{"compound": "m-HfO₂", "system": "V_{O}-Nb_{Hf} complex, charge 0, spin 1/2, on the O site with 4 Hf at a mean 2.20 Å, about C1 symmetry, nucleus: Hf with 7 O at 2.04 to 2.24 Å, 3.4 Å from the atom with the most spin", "method": "DD-PBE0 on HSE06 geometries", "remark": "hardly checked against measurements for such a metal; the isotropic part lacks core polarization", "isotropic ¹⁷⁷Hf hyperfine coupling a [MHz]": 13.9, "axial ¹⁷⁷Hf hyperfine coupling b (A∥ = a + 2b) [MHz]": 0.30}